DFT results

ZrIrAl (P-62m) by GGA-PBEsol => energy of formation -0.91 eV per atom
Fe2Ga3 (#164) by r2SCAN meta-GGA => energy of formation -0.10 eV per atom
Ag7Al3 (#12) by PET-MAD-S 1.6 (machine-learned potential) => energy of formation -0.02 eV per atom
Cs2CdAsH (#11) by DFT-LDA (remark: doubtful: it includes the strain energy of another functional's geometry) => energy of formation -0.36 eV per atom